DD-RSH-CAM predicts that silver on the zirconium site (AgZr) in t-zirconium(IV) oxide has a distance from the Ag atom to its nearest neighbour, O (charge +1) of 1.94 Å, a displacement of the Ag atom from the lattice site (charge +1) of 0.56 Å, a distance from the Ag atom to its nearest neighbour, O (charge 0) of 1.94 Å, a displacement of the Ag atom from the lattice site (charge 0) of 0.45 Å, a distance from the Ag atom to its nearest neighbour, O (charge -1) of 1.97 Å and a displacement of the Ag atom from the lattice site (charge -1) of 0.40 Å.

a collision-limit estimate on CCSD(T)//PBE0-D3(BJ) predicts that the gas-phase reaction Ge(nPr)4 → Ge(nPr)3 + nPr (remark: not checked against measurements) has a log10 of an upper bound on the high-pressure rate constant in s⁻¹ (200 °C) of -14.9, a log10 of an upper bound on the high-pressure rate constant in s⁻¹ (300 °C) of -8.5 and a log10 of an upper bound on the high-pressure rate constant in s⁻¹ (400 °C) of -4.0.